Computed values

r2SCAN+U+rVV10 predicts that tetragonal NiCs2O2 (I4/mmm, #139) has a density of 4.65 g/cm³ and an energy above competing phases of -6 meV/atom.
r2SCAN+U gives hexagonal Cr3Sr5O12F (P6_3, #173) a density of 4.19 g/cm³ and an energy above competing phases of -21 meV/atom.
r2SCAN predicts that the (201) surface of Lu3Pd (Pnma) (remark: perhaps lowered by a distortion) has a surface energy of 1.24 J/m2.
r2SCAN+rVV10 gives a (010)-oriented beta-Li3AsO4 surface (atoms: as cut) a semilocal ionisation energy of 6.38 eV and a semilocal electron affinity of 1.16 eV.
HSE06 gives orthorhombic CdSO4 (Cmcm, #63) an energy of formation of -1.45 eV/atom. Experiment gives CdSO4 (Pmn21) a formation enthalpy of -926.17 kJ/mol, or -1.5999 eV/atom (298 K).
r2SCAN gives KTa2Nb2O6 (P4/mmm) a calculated band gap of 0.00 eV.
G0W0 with spin-orbit coupling predicts that beta-Rb2C2O4 has a calculated band gap of 6.90 eV.
r2SCAN+rVV10 gives monoclinic In3AsTe3 (Cm, #8) an energy of formation of -0.39 eV/atom.
the study of adsorption in HSE06 (starting from r2SCAN's structures) predicts that a (10-12)-oriented trigonal Zr2HfN3 surface (P-3m1, #164) has an adsorption energy of O by HSE06 of -1.054 eV.
r2SCAN+rVV10 gives trigonal SnLiRbF6 (P-31c, #163) a bulk modulus of 31 GPa.
r2SCAN predicts that orthorhombic Sr2LiGe3 (Pnnm, #58) has a density of 4.38 g/cm³, an energy above competing phases of 0 meV/atom, a cohesive energy of 3.45 eV/atom and a states at Fermi level of 0.18 per eV per atom.
the study of adsorption in HSE06 (starting from r2SCAN's structures) predicts that a (110)-oriented tetragonal BeZnO2 surface (I-42d, #122) (slab: large) has an adsorption energy of H by HSE06 of 1.12 eV.
r2SCAN predicts that a (110)-oriented tetragonal NbZr4C5 surface (I4/mmm, #139) has a work function of 3.69 eV.
r2SCAN+U gives Ca8MgZnFe6Si16O48 (C2) a density of 3.62 g/cm³ and an energy above competing phases of 2 meV/atom.
r2SCAN predicts that monoclinic OsMo2Ti8 (C2/m, #12) has a density of 7.14 g/cm³, an energy above competing phases of 26 meV/atom, a cohesive energy of 5.35 eV/atom and a states at Fermi level of 0.98 per eV per atom.
r2SCAN gives a (20-21)-oriented hexagonal Al3Pd2Sm surface (P6/mmm, #191) a surface energy of 1.58 J/m2.
r2SCAN+rVV10 gives monoclinic ZrCd3Ag8Ge4Te12Se4 (Cm, #8) a density of 5.86 g/cm³, an energy above competing phases of 104 meV/atom, a cohesive energy of 3.09 eV/atom and a states at Fermi level of 0.20 per eV per atom.
the study of a defect (r2SCAN, against HSE06's band edges) predicts that Al_i in monoclinic GaCuOS (P2_1/c, #14) has a defect's formation energy in mid-gap, under the growth that favours it of 6.16 eV and an interstitial's formation energy in mid-gap, from its element of 1.59 eV.
r2SCAN predicts that orthorhombic ReTaSi (Ima2, #46) has a net moment of 0.00 μB/atom.
optB88-vdW gives monoclinic ordered HfSe1.5S1.5 (Pm, #6) a calculated band gap of 0.38 eV.
r2SCAN+rVV10 gives LiNi4Al8 (I4/mmm) an energy of formation of -0.47 eV/atom.
r2SCAN predicts that the (100) surface of Rb2TaNiSe4 (Fddd) has a surface energy of 0.15 J/m2.
r2SCAN predicts that hexagonal AlHf4C3 (P6_3/mmc, #194) has an elongation of the equilibrium shape of 1.08, a flatness of the equilibrium shape of 1, a share of the equilibrium shape on its main form of face of 56 %, a mean surface energy of the equilibrium shape of 2.231 J/m², a formation energy of a 5 nm particle of -0.676 eV per atom and a sphericity of the equilibrium shape of 0.90.
r2SCAN gives monoclinic Cu6La a net moment of 0.00 μB/atom.